r2SCAN meta-GGA predicts that an O vacancy with 2 H atoms added near the interface between Si4O5N2 and Si(001) (d_int = 4.7 Å (in a-Si4O5N2, from interface #1)) (remark: one site in one model; its depth differs with its charge; not checked against measurements) has a binding energy (positive if bound) relative to 2 separate atoms of interstitial H 4.3 Å into the amorphous Si4O5N2 (Fermi level at mid-gap of Si) of 5.15 eV and a binding energy (positive if bound) relative to 2 separate atoms of interstitial H 4.3 Å into the amorphous Si4O5N2 (Fermi level at the CBM of Si) of 4.39 eV.